First-principles data

formula, symmetry, case, theory, result
Cd₄S₂SeTe, No. 8, uniaxial strain ε = -1.5% along [010], SevenNet-0 (machine-learned potential), strain energy Es 0.682 meV/atom; longitudinal stress in uniaxial tension (+) or compression (−) -0.500 GPa
Fe₆Co₅Ni, No. 47, "+1.6% [010] uniaxial strain, lateral dimensions fixed", MACE-MPA-0 (machine-learned potential), strain energy Es 2.505 meV/atom; longitudinal stress in uniaxial tension (+) or compression (−) 4.243 GPa
FeCo5Pt6, Cmmm, +3% biaxial strain in the (001) plane, EAM (force field), strain energy Es 22.41 meV/atom; average in-plane stress (tensile positive) 9.353 GPa
GeSi₅, No. 44, uniaxial strain ε = +2% along [001], Tersoff (force field), strain energy Es 2.451 meV/atom; longitudinal stress in uniaxial tension (+) or compression (−) 1.944 GPa
Sr₃V₂O₈, No. 166, uniaxial strain ε = +1.2% along [0001], r²SCAN, strain energy Es 1.009 meV/atom; longitudinal stress in uniaxial tension (+) or compression (−) 1.901 GPa
InAlS₃, No. 194, uniaxial strain ε = -0.5% along [112̄0], SevenNet-l3i5 (machine-learned potential), strain energy Es 0.090 meV/atom; longitudinal stress in uniaxial tension (+) or compression (−) -0.274 GPa
In₈P₇As, No. 42, biaxially strained by -1% in the (001) plane, PBEsol, strain energy Es 1.424 meV/atom; average in-plane stress (tensile positive) -0.895 GPa
Cs₂PbSnI₆, No. 83, biaxially strained by -3% in the (001) plane, PBEsol, strain energy Es 9.843 meV/atom; average in-plane stress (tensile positive) -1.211 GPa
InI₃, No. 14, biaxially strained by -1.5% in the (001) plane, PET-MAD-S 1.6+D3(BJ) (machine-learned potential), strain energy Es 0.915 meV/atom; average in-plane stress (tensile positive) -0.241 GPa
zinc-blende AlP, F-43m, -2% biaxial strain in the (110) plane, PET-OMat-S (machine-learned potential), strain energy Es 8.848 meV/atom; average in-plane stress (tensile positive) -3.438 GPa
CsCl-type CoAl, -, "+2.25% [001] uniaxial strain, lateral dimensions fixed", PET-MAD-S 1.6 (machine-learned potential), strain energy Es 5.139 meV/atom; longitudinal stress in uniaxial tension (+) or compression (−) 6.338 GPa
alpha-Ga₂O₃, No. 167, biaxially strained by +1% in the (0001) plane, GFN1-xTB (tight binding), strain energy Es 1.924 meV/atom; average in-plane stress (tensile positive) 2.871 GPa
Ti6CN5, C2/m, +1.5% biaxial strain in the (100) plane, GFN1-xTB (tight binding), strain energy Es 5.552 meV/atom; average in-plane stress (tensile positive) 5.909 GPa
Ru₄PdNi₃Si₄, No. 6, uniaxial strain ε = -0.5% along [010], PET-OMat-S (machine-learned potential), strain energy Es 0.219 meV/atom; longitudinal stress in uniaxial tension (+) or compression (−) -1.097 GPa
TiSiO₄, No. 5, biaxially strained by +2% in the (010) plane, rigid-ion Morse (force field), strain energy Es 2.121 meV/atom; average in-plane stress (tensile positive) 1.205 GPa
InScN₂, No. 156, biaxially strained by -1% in the (0001) plane, PET-MAD-S 1.6 (machine-learned potential), strain energy Es 1.761 meV/atom; average in-plane stress (tensile positive) -1.935 GPa